DFT results

Q: What does r2SCAN give for manganese incorporated on the silicon sublattice in sinoite (disilicon dinitride oxide)?
A: The dNN(Mn–O) at q = +1 is 1.70 Å, the manganese displacement from the lattice site in the +1 charge state is 0.05 Å, the dNN(Mn–O) at q = 0 is 1.78 Å, the manganese displacement from the lattice site in the 0 charge state is 0.13 Å, the dNN(Mn–O) at q = -1 is 1.83 Å and the manganese displacement from the lattice site in the -1 charge state is 0.20 Å.

Q: What does HSE06 give for manganese incorporated on the titanium sublattice in anatase (titanium(IV) oxide)?
A: The dNN(Mn–O) at q = +3 is 1.81 Å, the manganese displacement from the lattice site in the +3 charge state is 0.08 Å, the dNN(Mn–O) at q = +2 is 1.82 Å, the manganese displacement from the lattice site in the +2 charge state is 0.09 Å, the dNN(Mn–O) at q = +1 is 1.84 Å and the manganese displacement from the lattice site in the +1 charge state is 0.08 Å.

Task: estimate the HSE06 result for the manganese interstitial in baddeleyite-type hafnium(IV) oxide.
Answer: dNN(Mn–O) at q = +4 1.81 Å, dNN(Mn–O) at q = +3 1.84 Å, dNN(Mn–O) at q = +2 1.89 Å, dNN(Mn–O) at q = +1 2.04 Å, dNN(Mn–O) at q = 0 2.05 Å and dNN(Mn–O) at q = -1 1.92 Å

Task: estimate the HSE06 result for manganese incorporated on the aluminum sublattice in α-aluminum(III) oxide (space group R-3c, No. 167).
Answer: dNN(Mn–O) at q = +1 1.86 Å, manganese displacement from the lattice site in the +1 charge state 0.06 Å, dNN(Mn–O) at q = 0 1.89 Å, manganese displacement from the lattice site in the 0 charge state 0.01 Å, dNN(Mn–O) at q = -1 1.98 Å and manganese displacement from the lattice site in the -1 charge state 0.19 Å

Q: What does r2SCAN give for Mn on Zr's site in ZrO2 (space group Pca21) (remark: this charge state isn't settled)?
A: The dNN(Mn–O) at q = +3 is 1.63 Å, the manganese displacement from the lattice site in the +3 charge state is 0.27 Å, the dNN(Mn–O) at q = +1 is 1.88 Å and the manganese displacement from the lattice site in the +1 charge state is 0.38 Å.